Simulation summary

Compound  Symmetry  Theory  Unit-cell edge length a [Å]  Length of lattice vector c [Å]
ZrHfGe2O8  I-4m2, No. 119  DFT (PBEsol)  6.703  6.277